crystal; space group; system; theory; DOS near E_F (about ±0.2 eV) [states/eV per atom]
Hf3Te2; I4/mmm, tetragonal; -1.2% biaxial strain parallel to (001); TASK; 0.302